Computed values

Within r²SCAN, AgGaSn₃ in C2/m, #12 is found to have a nearest neighbours (Ag–Ga) of 2.67 Å, a nearest neighbours (Ag–Sn) of 2.87 Å and a nearest neighbours (Ga–Sn) of 2.88 Å.
Within r²SCAN, Ru₄Sc₃Ti in R3̄m, #166 is found to have a nearest neighbours (Sc–Ru) of 2.66 Å and a nearest neighbours (Ti–Ru) of 2.66 Å.